DFT results

With HSE06 on r2SCAN geometries, we obtain for an O atom (neighbours Ga at 1.86 Å (which has 4 O), In at 2.15 Å (6 O), In at 2.16 Å (5 O); 2.57 Å from the defect) at interstitial H (charge -1; as H on metal; nearest metals Zn at 1.7 Å, Ga at 1.7 Å, Ga at 3.1 Å, In at 3.4 Å and In at 3.4 Å) in a-InGaZnO4 (remark: such values missed their lab check; a learned potential made the glass; usually not the lowest form at this charge; includes a lasting rearrangement of the glass) a C_Q (e²qQ/h) of ¹⁷O of 3.97 MHz and an asymmetry parameter of the nuclear quadrupole interaction of 0.45. With HSE06 on r2SCAN geometries, we obtain for an O atom (bonded to 1 In, 2 Ga and 1 Zn at 1.94 to 2.19 Å) in a-InGaZnO (In:Ga:Zn = 3:1:2) (defect-free, quenched sample 2) (remark: such values missed their lab check; a learned potential made the glass) a C_Q (e²qQ/h) of ¹⁷O of -3.32 MHz. Calculations on an O atom (bonded to 3 In; 3.75 Å from the defect) at interstitial H (charge -1; as H on metal; nearest metals In at 1.9 Å, In at 2.0 Å, In at 2.8 Å, In at 2.8 Å and In at 3.1 Å) in a-In2O3 with r2SCAN meta-GGA (remark: such values missed their lab check; a learned potential made the glass; usually not the lowest form at this charge; includes a lasting rearrangement of the glass) yield a C_Q (e²qQ/h) of ¹⁷O of 5.36 MHz and an asymmetry parameter of the nuclear quadrupole interaction of 0.26. With HSE06 on r2SCAN geometries, we obtain for an O atom (bonded to 1 In and 3 Zn; 3.04 Å from the defect) at an O vacancy holding one H (charge +1; as H on metal; the missing O was bonded to 1 In, 1 Ga and 2 Zn; nearest metals Ga at 1.8 Å, Zn at 2.0 Å, In at 2.1 Å, Zn at 2.7 Å and Zn at 3.0 Å) in a-InGaZnO (In:Ga:Zn = 5:1:6) (remark: such values missed their lab check; a learned potential made the glass) a C_Q (e²qQ/h) of ¹⁷O of 1.60 MHz.